Simulation summary

We ran DFT-r2SCAN on Ag₃In₃Sr (space group Pmmn, No. 59) and found that its mean Bader charge on strontium atoms is 1.42 e, its mean Bader charge on silver atoms is -0.56 e and its mean Bader charge on indium atoms is 0.09 e.

When O₈OsP₂Tl (space group P3̄, No. 147) is calculated with DFT-r2SCAN, the mean Bader charge on thallium atoms is 0.88 e, the mean Bader charge on osmium atoms is 2.54 e, the mean Bader charge on phosphorus atoms is 3.87 e and the mean Bader charge on oxygen atoms is -1.40 e.

We ran r2SCAN+rVV10 on Ca2SbSe (space group C2/m) and found that its mean Bader charge on calcium atoms is 1.45 e, its mean Bader charge on antimony atoms is -1.38 e and its mean Bader charge on selenium atoms is -1.51 e.

We ran DFT-r2SCAN on CuGe₁₃PSi₁₇ (space group Pm, No. 6) and found that its mean Bader charge on copper atoms is -0.05 e, its mean Bader charge on germanium atoms is -0.18 e, its mean Bader charge on silicon atoms is 0.20 e and its mean Bader charge on phosphorus atoms is -0.98 e.

We ran DFT-r2SCAN on Al₃Pt₄SiSr₂ (space group P4̄m2, No. 115) and found that its mean Bader charge on strontium atoms is 1.41 e, its mean Bader charge on platinum atoms is -2.24 e, its mean Bader charge on aluminum atoms is 1.86 e and its mean Bader charge on silicon atoms is 0.55 e.

When Bi₃Mn₂O₇ (space group P2₁, No. 4) is calculated with r2SCAN+U, the mean Bader charge on bismuth atoms is 1.88 e, the mean Bader charge on manganese atoms is 1.64 e and the mean Bader charge on oxygen atoms is -1.28 e.

When Cs₂Se₄UY (space group P2/m, No. 10) is calculated with r2SCAN+rVV10, the mean Bader charge on cesium atoms is 0.77 e, the mean Bader charge on yttrium atoms is 1.96 e, the mean Bader charge on uranium atoms is 1.85 e and the mean Bader charge on selenium atoms is -1.34 e.

When NbPV (space group P6̄2m, No. 189) is calculated with DFT-r2SCAN, the mean Bader charge on niobium atoms is 0.95 e, the mean Bader charge on vanadium atoms is 0.78 e and the mean Bader charge on phosphorus atoms is -1.73 e.